Computed values

With r²SCAN with semicore states, we obtain for a Zn atom (bonded to 4 O at 1.95 to 2.09 Å) in amorphous Ga-Zn oxide (Ga:Zn = 1:5) (defect-free, quenched sample 7) (remark: such values missed their lab check; a learned potential made the glass; the sign means little, as η is near 1) a ⁶⁷Zn quadrupolar coupling constant C_Q of 17.6 MHz.

Calculations on a Zn atom (bonded to 4 O; 2.46 Å from the defect) at interstitial H (charge +1; as a hydroxyl; nearest metals Zn at 2.4 Å, Zn at 2.4 Å, Zn at 2.5 Å, Zn at 2.6 Å and In at 2.6 Å) in amorphous In-Zn-O with In:Zn = 1:2 with r2SCAN meta-GGA (remark: such values missed their lab check; a learned potential made the glass) yield a ⁶⁷Zn quadrupolar coupling constant C_Q of -21.3 MHz and an EFG asymmetry parameter η of 0.67.

With r²SCAN with semicore states, we obtain for a Zn atom (bonded to 4 O at 1.95 to 2.04 Å) in amorphous In-Ga-Zn-O (In:Ga:Zn = 1:3:6) (defect-free quenched configuration #6) (remark: such values missed their lab check; a learned potential made the glass) a ⁶⁷Zn quadrupolar coupling constant C_Q of 19.9 MHz.

With r2SCAN meta-GGA, we obtain for a Zn atom (bonded to 4 O; 2.54 Å from the defect) at interstitial H (charge +1; as a hydroxyl; nearest metals Zn at 2.4 Å, Zn at 2.5 Å, Ga at 2.6 Å, Zn at 2.7 Å and Ga at 3.0 Å) in amorphous Ga-Zn oxide (Ga:Zn = 2:1) (remark: such values missed their lab check; a learned potential made the glass; includes a lasting rearrangement of the glass) a ⁶⁷Zn quadrupolar coupling constant C_Q of 16.1 MHz and an EFG asymmetry parameter η of 0.59.

With LAK on r²SCAN geometries, we obtain for a Zn atom (bonded to 4 O; 3.74 Å from the defect) at an O vacancy holding one H (charge +1; as H on metal; the missing O was bonded to 1 Ga and 2 Zn; nearest metals Ga at 1.7 Å, Zn at 2.0 Å, Zn at 2.2 Å, Zn at 2.9 Å and Zn at 3.8 Å) in amorphous Ga-Zn oxide (Ga:Zn = 1:1) (remark: such values missed their lab check; a learned potential made the glass) a ⁶⁷Zn quadrupolar coupling constant C_Q of -12.4 MHz.

With r2SCAN meta-GGA, we obtain for a Zn atom (neighbours O at 1.95, 1.95 and 2.05 Å; H at 1.75 Å; nearest metal Zn at 2.86 Å; 1.75 Å from the defect) at interstitial H (charge -1; as H on metal; nearest metals Zn at 1.7 Å, Zn at 1.8 Å, Zn at 1.9 Å, Zn at 2.6 Å and Zn at 3.3 Å) in amorphous Ga-Zn-O with Ga:Zn = 1:2 (remark: such values missed their lab check; a learned potential made the glass; usually not the lowest form at this charge) a ⁶⁷Zn quadrupolar coupling constant C_Q of -21.5 MHz and an EFG asymmetry parameter η of 0.11.

Calculations on a Zn atom (bonded to 4 O; 3.29 Å from the defect) at an O vacancy holding two H (charge +2; as one H on metal and a hydroxyl; the missing O was bonded to 2 In and 2 Zn; nearest metals Zn at 1.8 Å, In at 2.4 Å, In at 2.4 Å, Zn at 2.8 Å and Zn at 3.6 Å) in amorphous In-Zn-O with In:Zn = 1:5 with r2SCAN meta-GGA (remark: such values missed their lab check; a learned potential made the glass) yield a ⁶⁷Zn quadrupolar coupling constant C_Q of -19.1 MHz and an EFG asymmetry parameter η of 0.34.

With HSE06 on r²SCAN geometries, we obtain for a Zn atom (bonded to 3 O; to 4 O without the defect; 1.66 Å from the defect) at an O vacancy (charge 0; the missing O was bonded to 4 Zn; nearest metals Zn at 1.6 Å, Zn at 1.7 Å, Zn at 1.8 Å, Zn at 1.8 Å and Ga at 3.5 Å) in amorphous In-Ga-Zn-O (In:Ga:Zn = 1:1:4) (remark: such values missed their lab check; a learned potential made the glass; the sign means little, as η is near 1) a ⁶⁷Zn quadrupolar coupling constant C_Q of 11.5 MHz.

With LAK on r²SCAN geometries, we obtain for a Zn atom (bonded to 4 O; 3.73 Å from the defect) at an O vacancy with one H 3.9 Å away (charge -1; as H on metal; the missing O was bonded to 2 In and 1 Zn; the metals nearest to the vacant site are Ga at 1.1 Å, Zn at 1.8 Å, Zn at 2.0 Å, In at 3.3 Å and Zn at 3.4 Å) in amorphous In-Ga-Zn-O (In:Ga:Zn = 3:1:1) (remark: such values missed their lab check; a learned potential made the glass; it may ionize in a larger cell; metals trap two of the electrons, and in HSE06 such forms are almost never as stable as charge +1) a ⁶⁷Zn quadrupolar coupling constant C_Q of -17.6 MHz.

With r2SCAN meta-GGA, we obtain for a Zn atom (bonded to 3 O; to 4 O without the defect; 2.57 Å from the defect) at interstitial H (charge -1; as a hydroxyl; nearest metals Zn at 2.3 Å, Zn at 2.3 Å, Zn at 2.5 Å, Zn at 2.6 Å and Zn at 2.8 Å) in amorphous In-Ga-Zn-O (In:Ga:Zn = 2:1:3) (remark: such values missed their lab check; a learned potential made the glass; metals trap two of the electrons, and in HSE06 such forms are almost never as stable as charge +1; includes a lasting rearrangement of the glass) a ⁶⁷Zn quadrupolar coupling constant C_Q of 14.8 MHz and an EFG asymmetry parameter η of 0.73.

With r2SCAN meta-GGA, we obtain for a Zn atom (bonded to 4 O; 3.99 Å from the defect) at an O vacancy holding one H (charge -1; as H on metal; the missing O was bonded to 3 In and 1 Zn; nearest metals In at 1.6 Å, In at 2.0 Å, Zn at 2.3 Å, In at 2.7 Å and In at 3.6 Å) in amorphous In-Zn-O with In:Zn = 1:3 (remark: such values missed their lab check; a learned potential made the glass; it may ionize in a larger cell; metals trap two of the electrons, and in HSE06 such forms are almost never as stable as charge +1) a ⁶⁷Zn quadrupolar coupling constant C_Q of 20.2 MHz and an EFG asymmetry parameter η of 0.54.

Calculations on a Zn atom (bonded to 4 O; 2.72 Å from the defect) at interstitial H (charge +1; as a hydroxyl; nearest metals Ga at 2.5 Å, In at 2.7 Å, Zn at 2.7 Å, Zn at 2.7 Å and Zn at 2.9 Å) in amorphous In-Ga-Zn oxide (In:Ga:Zn = 1:1:2) with LAK on r²SCAN geometries (remark: such values missed their lab check; a learned potential made the glass) yield a ⁶⁷Zn quadrupolar coupling constant C_Q of 10.6 MHz.

With r2SCAN meta-GGA, we obtain for a Zn atom (with a share of the trapped electrons; neighbours O at 1.94 and 1.99 Å; H at 1.88 Å; nearest metal Zn at 2.76 Å; 1.88 Å from the defect) at an O vacancy holding one H (charge -1; as H on metal; the missing O was bonded to 1 In and 2 Zn; nearest metals Zn at 1.8 Å, In at 2.4 Å, Zn at 2.4 Å, In at 3.4 Å and Zn at 3.7 Å) in amorphous In-Zn-O with In:Zn = 1:1 (remark: such values missed their lab check; a learned potential made the glass; it may ionize in a larger cell; metals trap two of the electrons, and in HSE06 such forms are almost never as stable as charge +1) a ⁶⁷Zn quadrupolar coupling constant C_Q of 14.4 MHz and an EFG asymmetry parameter η of 0.86.